Q: What does GGA-PBEsol give for carbon interstitial at the coincident-site interface joining the tetragonal polymorph of WSi$_{2}$(110) to the N-terminated TiN(111) face (one solute atom per 0.71 nm², matched at 4:9 surface cells, rotated by 0.2°, TiN strained by 1.2% and 0.4%) (remark: the same calculation in r2SCAN missed its lab check; an idealized interface, with no sites tried inside the TiN; the fracture surfaces are metastable)?
A: The Rice-Wang ΔW$_{sep}$ per solute, solute retained on the cleaved WSi$_{2}$ surface (< 0 embrittling) is -0.73 eV.

Task: estimate the r²SCAN+rVV10 result for the etch step (*O)3Si(CH3) + HF(g) + HF(g) → (*O)2SiF(CH3) + *OH + HF(g) (HF breaking the Si-O back bond, with a second HF as the proton's relay) on α-cristobalite SiO$_{2}$(101) with 4.9 × 10¹⁴ Si-CH$_{3}$ cm⁻² (1.63 nm² cell).
Answer: Δμ per cell along the outward normal (final minus initial surface, any gaseous product removed) -0.01 e Å